Simulation summary

- reaction Ru(PhEt)(chd)* → Ru(PhEt)* + chd* on Ru(0001) precovered with 7.5 NH per nm², 1.59 nm² cell, PhEt: ethylbenzene, chd: 1,3-cyclohexadiene: rev-vdW-DF2 (remark: DFT didn't follow the whole path) Ru-C distance in the transition state (breaking bond) 2.49 Å, magnitude of the transition state's imaginary frequency (rigid slab) 69 cm-1, net Bader charge on the adsorbate in the transition state 0.52 e, zero-point correction to the forward barrier -0.08 eV